Calculated properties

rev-vdW-DF2 gives a 5-layer stack of InSe in AbbA CaaC BccB CaaC AbbA stacking (stacking sequence read from the bottom up, capital letters denote anions) (remark: not checked against measurements; sensitive to the choice of valence shells) an interlayer E_bind (per interface) of 15.86 meV/Å². optB86b-vdW gives a bilayer of SnSSe (Se-Sn-S from the bottom) on SnSSe (S-Sn-Se from the bottom) sliding from AbC AbC to AbC BcA stacking (sites lettered from the bottom, anions in capitals) (remark: not checked against measurements; sensitive to the choice of valence shells) a layer–layer binding energy E_b in the AbC AbC stacking of 20.82 meV/Å², an interlayer sliding barrier out of the AbC AbC stacking of 28.87 meV per unit cell, an energy barrier per unit area for interlayer sliding away from AbC AbC stacking of 2.370 meV/Å², a ΔE_slide out of AbC BcA stacking of 7.45 meV per unit cell and an interlayer shear strength τ_s out of AbC AbC stacking of 451 MPa. optB86b-vdW gives the AcBbA BcCaB → AcBbA CaAbC slide of an α-In2Se3-type In2S3 bilayer, upper layer fourfold side down, lower fourfold side up (+2% in-plane biaxial strain, sites labeled bottom to top, uppercase for anions and lowercase for cations) (remark: not checked against measurements; a layer's own planes slip at some shifts, so it may keep its form only by symmetry; this method probably binds layers somewhat too strongly) an interlayer E_bind of 19.03 meV/Å². DFT-LDA predicts that a 5-layer stack of MoSe2 in AbA BcB CaC AbA CaC stacking (stacking sequence read from the bottom up, capital letters denote anions) (remark: not checked against measurements; the LDA lacks long-range dispersion) has an interlayer E_bind (per interface) of 12.87 meV/Å². rev-vdW-DF2 predicts that a bilayer of GaSe-type In2SeTe (Te-In-In-Se from the bottom) on GaSe-type In2SeTe (Se-In-In-Te from the bottom) sliding from AbbA BaaB to AbbA CbbC stacking (stacking sequence read from the bottom up, capital letters denote anions) (remark: not checked against measurements; sensitive to the choice of valence shells) has an interlayer binding energy (in AbbA BaaB stacking) of 16.26 meV/Å², a sliding barrier height leaving AbbA BaaB stacking of 23.05 meV per unit cell, a sliding barrier per area (out of AbbA BaaB stacking) of 1.521 meV/Å², a sliding energy barrier out of the AbbA CbbC stacking of 20.15 meV per unit cell and a peak interlayer shear stress (out of AbbA BaaB stacking) of 297 MPa. DFT-LDA predicts that a 4-layer stack of MoSi2N4 in AbBcBbA CaAbAaC AbBcBbA BcCaCcB stacking (stacking sequence read from the bottom up, capital letters denote anions) (remark: not checked against measurements; the LDA lacks long-range dispersion) has an interlayer E_bind (per interface) of 9.08 meV/Å². rev-vdW-DF2 gives a van der Waals heterostructure of monolayer ZrS2 on polar monolayer Al2Se3 (α-In2Se3 structure) (1×1 on 1×1 supercell, polar layer strained to match, polarization pointing away from ZrS2, which sits on the sixfold-coordinated side) (remark: not checked against measurements; sensitive to the choice of valence shells) an interlayer E_bind of 19.15 meV/Å² and a spacing of the atomic planes bounding the van der Waals gap of 3.030 Å. optB86b-vdW gives 5L GaS (AbbA BccB CaaC AbbA BccB stacking) (stacking sequence read from the bottom up, capital letters denote anions) (remark: not checked against measurements; this method probably binds layers somewhat too strongly) an interlayer E_bind (per interface) of 19.28 meV/Å².